LaYW2N6 [Amm2]
functional: MS2
remark: doubtful: it includes the strain energy of another functional's geometry
alloy formation enthalpy from the Cmcm parent compounds YWN3 and LaWN3: 16.74 meV/atom